Crystal	Case	Theory	Remark	Result
amorphous Si3N4 with 4.3 NH2 and 4.3 NH per nm²	reaction N-H* + MoCl5 → N-MoCl4* + HCl at a full inhibitor layer of 2,2,6,6-tetramethyl-3,5-heptanedione (enol) (bound by Hthd + NH2* → C11H19O2* + NH3; 1.7 per nm²), less one molecule per cell,, 1.16 nm² cell	r2SCAN+rVV10	an unconfirmed saddle; one patch of a glass that a learned potential made; the reference layer relaxed to a lower form; the slab has a lower form	Bader net atomic charge of the reacting H at the saddle point 0.45 e; Bader net atomic charge of the reacting Mo at the saddle point 2.12 e; Bader net atomic charge of the reacting Cl at the saddle point -0.68 e
amorphous HfO2 with 6.7 OH per 100 Å² of surface	reaction O-H* + Ru(EtCp)(NC4H4) → O-Ru(EtCp)* + pyrrole (Ru(EtCp)(NC4H4) = (ethylcyclopentadienyl)(pyrrolyl)ruthenium), cell footprint 1.19 nm²	r2SCAN+rVV10	one patch of a glass that a learned potential made	Bader net atomic charge of the reacting H at the saddle point 0.57 e; Bader net atomic charge of the reacting Ru at the saddle point 0.74 e; Bader net atomic charge of the reacting N at the saddle point -1.31 e
clean TiN(100) slab	etch step *NH2 + *NH → *N + NH3(g) (NH3 forming from NH2 and a neighbouring NH; once the site has reacted with 3 HF), simulation cell with a 1.16 nm² cross-section parallel to the surface	r2SCAN+rVV10	-	QTAIM charge of the reacting H atom in the transition state 0.46 e
amorphous TiO2 with 4.1 OH per 100 Å² of surface	reaction O-H* + Ru(EtCp)2 → O-Ru(EtCp)* + EtCpH (Ru(EtCp)2 = bis(ethylcyclopentadienyl)ruthenium) at a full inhibitor layer of butanethiol (bound by BuSH + OH* → C4H9S* + H2O; 2.7 per nm²), cell footprint 1.46 nm²	r2SCAN+rVV10	an unconfirmed saddle; one patch of a glass that a learned potential made	Bader net atomic charge of the reacting H at the saddle point 0.47 e; Bader net atomic charge of the reacting Ru at the saddle point 0.80 e; Bader net atomic charge of the reacting C at the saddle point -0.23 e
amorphous Al2O3 with 7.2 OH per 100 Å² of surface	reaction O-H* + AlMe2(OiPr) → O-AlMe(OiPr)* + CH4 (AlMe2(OiPr) = isopropoxodimethylaluminium) at a full inhibitor layer of aniline (bound by aniline + OH* → C6H6N* + H2O; 4.5 per nm²), less one molecule per cell,, cell footprint 1.11 nm²	r2SCAN+rVV10	an unconfirmed saddle; one patch of a glass that a learned potential made; other bonds change too; the slab has a lower form	Bader net atomic charge of the reacting H at the saddle point 0.47 e; Bader net atomic charge of the reacting Al at the saddle point 2.56 e; Bader net atomic charge of the reacting C at the saddle point -0.73 e
hydroxylated monoclinic ZrO2(-111), with 4.5 bridging OH per nm²	reaction [C6H5N]H* + Hf(NMe2)4 → [C6H5N]Hf(NMe2)3* + HNMe2 (Hf(NMe2)4 = tetrakis(dimethylamido)hafnium) at a full inhibitor layer of aniline (bound by aniline + OH* → C6H6N* + H2O; 2.3 per nm²), less one molecule per cell,, 1.33 nm² cell	r2SCAN+rVV10	-	Bader net atomic charge of the reacting H at the saddle point 0.44 e; Bader net atomic charge of the reacting Hf at the saddle point 2.55 e
amorphous SiO2 with 4.1 OH per nm²	reaction O-H* + Si(OEt)4 → O-Si(OEt)3* + EtOH (first ligand exchange), 1.45 nm² cell	r2SCAN+rVV10	one patch of a glass that a learned potential made	Bader net atomic charge on the reacting H atom, transition state 0.64 e; Bader net atomic charge on the reacting Si atom, transition state 3.32 e
bare Ru(0001)	reaction C4H10O3P* + H2O → BuPO3H2 + OH* at a full inhibitor layer of butylphosphonic acid (bound by BuPO3H2 → PC4H10O3* + ½ H2; 5.7 per nm²), 1.57 nm² cell	r2SCAN+rVV10	-	Bader net atomic charge of the reacting H at the saddle point 0.65 e
amorphous Si2N2O surface terminated with 1.7 NH2, 3.4 OH and 3.4 NH groups per nm²	reaction N-H* + SiMe3(NMe2) → N-SiMe3* + HNMe2 (SiMe3(NMe2) = (dimethylamino)trimethylsilane), cell footprint 1.18 nm²	r2SCAN+rVV10	one patch of a glass that a learned potential made; the slab has a lower form	Bader net atomic charge of the reacting H at the saddle point 0.45 e; Bader net atomic charge of the reacting Si at the saddle point 2.93 e
clean (111) surface of copper	reaction CH3O3S* + H2O → MeSO3H + OH* at a full inhibitor layer of methanesulfonic acid (bound by MeSO3H → CH3SO3* + ½ H2; 5.4 per nm²), cell footprint 1.48 nm²	r2SCAN+rVV10	other bonds change too	Bader net atomic charge of the reacting H at the saddle point 0.65 e
amorphous Ta2O5 with 4.7 OH per 100 Å² of surface	reaction O-H* + MoO2(acac)2 → O-MoO(OH)(acac)2* (MoO2(acac)2 = bis(acetylacetonato)dioxomolybdenum), cell footprint 1.27 nm²	r2SCAN+rVV10	one patch of a glass that a learned potential made; the slab has a lower form	Bader net atomic charge of the reacting H at the saddle point 0.64 e; Bader net atomic charge of the reacting Mo at the saddle point 2.80 e
amorphous MoO3 with 4.1 OH per nm² (a model of molybdenum's native oxide)	reaction OH* + EtOH → OEt* + H2O (EtOH = ethanol), 1.46 nm² cell	r2SCAN+rVV10	one patch of a glass that a learned potential made	Bader net atomic charge of the reacting H at the saddle point 0.66 e